Calculated properties

The band of the O-C stretch of CH bonded to two C and O (mixed with the rock of CH3 bonded to C; the higher in wavenumber of 2 such; one mode per cell) at the reacting site after the step O-SiMe3* + [AlMe2(OiPr)]2 → O-Al2Me3(OiPr)2* + SiMe4 (earlier: SiMe3(NMe2) binds at O-H and loses NMe2 as HNMe2) on α-cristobalite SiO2(101) surface with 4.9 single silanol groups per nm² (1.6 nm² cell) was studied in r2SCAN+rVV10 (remark: such values missed their lab check in r2SCAN+rVV10; the product may have lower forms), where its ω_harm equals 1015 cm-1. gaseous Si2Me6 (name: hexamethyldisilane) was studied in binary-encounter-Bethe (BEB) theory on Hartree-Fock orbitals with an ωB97M-V threshold (remark: this method missed its lab check), where its maximum total ionisation cross section by electron impact equals 24.2 Å². Within ωB97X-D3(BJ), the product complex of the gas-phase ligand exchange Co(tmeda)Cl2 + AlI3 → Co(tmeda)ClI + AlClI2 (quartet; tmeda: tetramethylethylenediamine) is found to have an Al-Cl bond distance (bond that forms during the reaction) of 2.19 Å and a Mayer bond order of the Al–Cl bond formed in the reaction of 0.86. The etch reaction SnO2(s) + 4 iPrOH(g) → Sn(OiPr)4(g) + 2 H2O(g) of bulk solid SnO2 (space group P42/mnm) was studied in HSE06-D3(BJ)//r2SCAN+rVV10 (remark: only r2SCAN+rVV10 has a lab check's verdict), where its ΔE_rxn per atom removed (overall reaction) equals 1.91 eV. The recoil ejection of HfBr from the surface of originally bare monoclinic HfO2(-111) to which HBr has been added at 0.8 per nm² (kick along the outward normal to the group HfBr as a whole with ligands that it shared with its neighbours, which has 6 Hf-O and 2 Br-Hf bonds to the surface and whose Hf lies 2.03 Å below the highest atom, 1.31 nm² cell at 0 K, one trajectory after a recoil of 22.89 eV, the departing fragment being the kicked atoms with any ligands that hung on them, less any that have broken away) was studied in r2SCAN molecular dynamics, where its rise of the departing fragment at a time of 116.8 fs equals 3.51 Å, its rise of the departing fragment at a time of 142.3 fs equals 4.02 Å, its rise of the departing fragment at a time of 169.3 fs equals 4.51 Å, its rise of the departing fragment at a time of 200.8 fs equals 5.01 Å, its rise of the departing fragment at a time of 233.8 fs equals 5.50 Å and its rise of the departing fragment at a time of 269.8 fs equals 6.02 Å. Sc on Al's site next to a vacancy of N in wurtzite AlN (space group P63mc) (charge 0, spin 1/2, about Cs symmetry, nucleus: N with 4 Al at 1.89 to 1.92 Å, 3.58 Å from the atom with the most spin, mean of 2 alike) was studied in r2SCAN on HSE06 geometries, where its ¹⁴N nuclear quadrupole coupling constant equals 0.46 MHz and its net spin within the atom's Voronoi cell equals 0.014 electrons. A C–C defect pair (CSi–CSi) in beta-Si3N4 (net spin 1 μB at charge -1 and 0 μB at charge -2, in a metastable form at charge -2) was studied in HSE06 (remark: one charge is never the lowest (negative U); from an extrapolated curve; such barriers missed their lab check, and real ones can be far lower), where its E_b,p (classical, CC diagram, q = -2 before capture) equals 2.50 eV. a boron phosphide layer on MoSSe (Se bottom, Mo middle, S top) in AbA Ca stacking (sites lettered from the bottom, anions in capitals, strained to a common lattice) was studied in rev-vdW-DF2 (remark: not checked against measurements; sensitive to the choice of valence shells), where its energy relative to AbA Bc stacking equals 38.72 meV per unit cell and its interlayer gap Δz between the interfacial atomic planes equals 3.498 Å. the first transition state in the aqueous cleavage of the Si-Si bond of SiH3-SiH3 (a cluster model of silicon) by HF2⁻ (2 further explicit waters, etchant at 1 mol/L, associative path; at this point: Si-F forms) was studied in B3LYP-D4/C-PCM, where its Si–Si distance to the leaving group equals 2.347 Å, its imaginary frequency magnitude equals 79 cm-1, its Si···F distance for the bond being formed equals 2.082 Å and its bond angle between the attacking and departing groups equals 85 degrees. Within rev-vdW-DF2, the reaction Co(tmeda)Cl2(g) → Co(s) + 5/2 C(s) + N2(g) + 7/2 CH4(g) + 2 HCl(g) (tmeda: tetramethylethylenediamine) (remark: this method missed its lab check, putting depositions too far uphill) is found to have a ΔE_elec of reaction of -1.00 eV, a reaction free energy ΔG(T = 200 °C, p_i = 1 bar for each gas) of -5.29 eV, a reaction free energy ΔG(T = 300 °C, p_i = 1 bar for each gas) of -6.05 eV and a reaction free energy ΔG(T = 400 °C, p_i = 1 bar for each gas) of -6.80 eV. Within r2SCAN, Cd at the Nb position (CdNb) in tetragonal NbAl3 (space group I4/mmm, no. 139) (rich limits set by the pure elements or spontaneous vacancies, ignoring other compounds) (remark: not checked against measurements) is found to have a dissolution energy of Cd from bulk Cd (Nb-rich) of 3.75 eV and a dissolution energy of Cd from bulk Cd (Al-rich) of 1.82 eV. A C–Be defect pair (CAs–BeB) in cubic BAs (space group F-43m, no. 216) (in its lowest form at each charge) was studied in HSE06 (remark: a charge isn't stable at this strain; not checked against measurements), where its ε(0/-1) − E_VBM at +2% (001) biaxial strain, lowest-energy orientation equals -0.031 eV.